DFT results

Within r2SCAN, Y2TiMoCSi2 [P1] is found to have a mass density of 5.161 g/cm³, an average nearest-neighbor distance of 2.309 angstrom, a unit-cell edge length a of 7.161 angstrom, a b of 8.022 angstrom and a lattice constant c of 8.050 angstrom. Within MS-B86bl, ScHf4Fe5 [P4/mmm] (on the lattice of ScTa4Fe5) is found to have a DOS near EF (about ±0.2 eV) of 0.239 states/eV per atom. Within HSE06, Ba2Bi2O7 [C2/m] (-3.6% biaxial strain in the (010) plane) is found to have a calculated energy gap of 2.60 eV. Within HSE06, Hf3MnPd12 [P4/mmm] is found to have a DOS near EF (about ±0.4 eV) of 0.188 states/eV per atom, a degree of spin polarisation around EF of 1.78 % and a highest spin moment of any atom of 4.569 Bohr magnetons. TiPtS2Se2 [P-3m1] was studied in rev-vdW-DF2, where its bulk modulus B0 equals 43 GPa. Ge6Si5C3 [Cm] (at 6 GPa) was studied in PET-OMAD-S (machine-learned potential), where its volume per atom equals 15.7 A^3/atom. Within MS1, SrBiO3 [P21/c] (+0.75% shear strain between [100] and [010]) is found to have a calculated direct gap Eg,dir of 1.456 eV. Within PBEsol, LuSF [P4/nmm] is found to have a calculated direct gap Eg,dir of 1.129 eV. hexagonal close-packed Mg (+2% biaxial strain in the (0001) plane) was studied in PET-OMat-S (machine-learned potential), where its strain energy equals 3.563 meV/atom and its ⟨σ∥⟩ (tension positive) equals 1.208 GPa. Within PBEsol, Nb4GaTe8 [F-43m] is found to have a DOS near EF (about ±0.4 eV) of 0.615 states/eV per atom. Within PBEsol+DMFT, Hf3TiFe4 [P4/mmm] is found to have a maximum dynamically screened moment of a d shell in the paramagnetic state of 0.161 Bohr magnetons, a largest instantaneous d-electron local moment of 1.657 Bohr magnetons and a mass enhancement m*/m of 1.346. Within PBEsol, Co5Al [P-62m] is found to have a DOS near EF (about ±0.2 eV) of 1.277 states/eV per atom, a degree of spin polarisation around EF of -63.32 %, a highest spin moment of any atom of 1.383 Bohr magnetons, a magnetocrystalline anisotropy energy (positive for an easy axis) of 0.002 meV/atom, a uniaxial magnetocrystalline anisotropy constant Ku (positive for easy axis) of 0.035 MJ/m³ and a M_orb for the most magnetic atomic species of 0.067 Bohr magnetons. Within HSE06+D3(BJ), C16H10ZnN4S4 [C2] (+1% biaxial strain in the (010) plane) is found to have a calculated direct gap Eg,dir of 3.694 eV and a mh* (harmonic average over directions) of 3.851 mₑ. Sr2CuCrO3S [Pmmn] (spins parallel) was studied in HSE06, where its net magnetization equals 0.38 μ_B/atom. CrWRh10 [Cm] was studied in PET-OMat-S (machine-learned potential), where its bulk modulus B0 equals 250 GPa. Within r2SCAN, Ba2CdIn7 [P-4m2] is found to have a mass density of 6.619 g/cm³, an average nearest-neighbor distance of 3.074 angstrom, a unit-cell edge length a of 4.951 angstrom, a lattice constant c of 12.19 angstrom and a ⟨dNN⟩ (Cd site, 4-fold coordination) of 2.953 angstrom.